Calculated properties

When an unsupported 0.78-nm-thick nanosheet with (111) faces, made of cubic AlOs (Pm$\bar{3}$m) (9 atomic layers, both faces Al-terminated, 300 K, current along [10-1]) is calculated with DFT-r2SCAN (remark: not checked against measurements), the ballistic conductance per width is 7.72 G₀/nm, the ballistic conductance per cross-sectional area is 0.768 ×10¹⁵ S/m², the ratio to the bulk's ballistic conductance per area is 0.565 and the ratio to the bulk's conductivity (at the same constant relaxation time) is 0.266.
When cubic ZrN (Fm$\bar{3}$m) (in compression along [110], other stresses relaxed) is calculated with DFT-r2SCAN (remark: past the first instability in r2SCAN), the shortest Zr-N distance (among the unstrained crystal's neighbours, at the highest stress) is 2.27 Å and the longest Zr-N distance (among the unstrained crystal's neighbours, at the highest stress) is 2.35 Å.
When perovskite CaTiO$_3$ with 1 Bi and 1 K co-substituted on the Ca site in 8 formula units (lowest arrangement found, stress-free, space group Pmm2) is calculated with DD-PBE0 on r²SCAN+rVV10 geometries (remark: not checked against measurements; functionals give different space groups), the theoretical band gap is 3.71 eV.
We ran ωB97M-V on a saddle from the learned potential OrbMol-v2 on the gas-phase oxidative addition NiCl2 + SiH2Cl2 → Ni(SiH2Cl)Cl3 (remark: not checked against measurements; DFT didn't confirm this saddle) and found that its transition-state electronic energy relative to the separated reactants (triplet path) is 208.3 kJ/mol and its transition-state electronic energy relative to the separated reactants (quintet path) is 447.5 kJ/mol.
We ran r²SCAN+rVV10 on perovskite SrZrO$_3$:In,Nb (1 In_Zr + 1 Nb_Zr per 8 f.u.) (lowest arrangement found, stress-free, space group P-1) (remark: not checked against measurements) and found that its effective coordination number of Zr is 6, its largest displacement of Zr from its ideal site is 0.00 Å, its mean bond length of Nb is 1.997 Å, its shortest bond of Nb is 1.961 Å, its effective coordination number of Nb is 6 and its largest displacement of Nb from its ideal site is 0.00 Å.
When an unsupported 0.65-nm-thick nanosheet with (11$\bar{2}$0) faces, made of hexagonal MoP (P$\bar{6}$m2) (4 atomic layers, with 5.6 Cl atoms/nm² adsorbed in an ordered layer on the top face) is calculated with DFT-r2SCAN (remark: this method missed its lab check on elements' work functions; magnetic here, unlike the bulk, perhaps spuriously), the work function (mean of the top and bottom faces) is 4.78 eV.
We ran DFT-PBEsol on the band of the symmetric Mo-Cl stretch of Cl bonded to Mo (one mode per cell) at the reacting site before the step O-MoCl4* + N2H4 → O-MoCl3(NHNH2)* + HCl (earlier: MoCl5 binds at O-H and loses Cl as HCl) on alpha-cristobalite SiO$_2$ (101) surface carrying 4.9 × 10¹⁴ single silanols/cm² (1.6 nm² cell) (remark: not checked against measurements) and found that its infrared intensity (per cell, field normal to the surface) is 22 km/mol.
When O replacing F next to a F self-interstitial (O$_{F}$–F$_{i}$) in cubic CaF$_2$ (Fm$\bar{3}$m) (charge -1, C3v symmetry, local vibrational mode: the 3rd highest of 3, mostly of atoms other than the defect's O and F) is calculated with HSE06 at r²SCAN's lattice (remark: may lie within the host's longitudinal optical band), the harmonic wavenumber is 449 cm-1.